First-principles data

With r²SCAN, we obtain for Sn substituting for Hf at the I2 intrinsic stacking fault on (0001) in Hf (P6_3/mmc) (remark: this method missed its lab check) a change in the fault energy per 1% of sites (estimated for a dilute random solution) of -28.2 mJ/m². Calculations on Ir substituting for Ag at an intrinsic stacking fault (ISF) on (111) in Ag (Fm-3m) with r2SCAN (VASP) (remark: this method missed its lab check) yield a change in the fault energy per 1% of sites (estimated for a dilute random solution) of 2.3 mJ/m². Calculations on S substituting for Zr at the I2 intrinsic stacking fault on (0001) in Zr (P6_3/mmc) with r²SCAN (remark: this method missed its lab check; the reference site may not be converged; a lower structure may be missing; may be too low, as whole planes slid) yield a change in the fault energy per 1% of sites (estimated for a dilute random solution) of -30.1 mJ/m². Calculations on Ta substituting for Rh at an intrinsic stacking fault (ISF) on (111) in Rh (Fm-3m) with r²SCAN (remark: this method missed its lab check) yield a change in the fault energy per 1% of sites (estimated for a dilute random solution) of -16.5 mJ/m². With r²SCAN, we obtain for Ge on Ir's site at the coherent twin boundary on (111) in Ir (Fm-3m) (remark: this method missed its lab check) a change in the fault energy per 1% of sites (estimated for a dilute random solution) of -5.8 mJ/m². With r2SCAN (VASP), we obtain for Se substituting for Si at the (111) coherent twin boundary in Si (Fd-3m) (defect charge of 0) (remark: not checked against measurements; no larger than its uncertainty) a change in the fault energy per 1% of sites (estimated for a dilute random solution) of -0.4 mJ/m². With r²SCAN, we obtain for Al substituting for Re at the I2 intrinsic stacking fault on (0001) in Re (P6_3/mmc) (remark: this method missed its lab check; the reference site may not be converged) a change in the fault energy per 1% of sites (estimated for a dilute random solution) of 4.2 mJ/m². With r²SCAN, we obtain for Al on Ru's site at the I2 stacking fault on (0001) in Ru (P63/mmc) (remark: this method missed its lab check; the reference site may not be converged) a change in the fault energy per 1% of sites (estimated for a dilute random solution) of -22.9 mJ/m². Calculations on Re substituting for Pt at an intrinsic stacking fault (ISF) on (111) in Pt (Fm-3m) with r²SCAN (remark: this method missed its lab check) yield a change in the fault energy per 1% of sites (estimated for a dilute random solution) of -4.0 mJ/m². Calculations on Si substituting for Au at an intrinsic stacking fault (ISF) on (111) in Au (Fm-3m) with r2SCAN (VASP) (remark: this method missed its lab check; a lower structure may be missing) yield a change in the fault energy per 1% of sites (estimated for a dilute random solution) of -4.6 mJ/m². Calculations on Al on Cu's site at the extrinsic stacking fault on (111) in Cu (Fm-3m) with r²SCAN (remark: this method missed its lab check) yield a change in the fault energy per 1% of sites (estimated for a dilute random solution) of -5.8 mJ/m². With r2SCAN (VASP), we obtain for Tl_Ga at the (111) extrinsic stacking fault in GaAs (F-43m) (defect charge of 0) (remark: not checked against measurements; no larger than its uncertainty) a change in the fault energy per 1% of sites (of the Ga sites, estimated for a dilute random solution) of -0.2 mJ/m².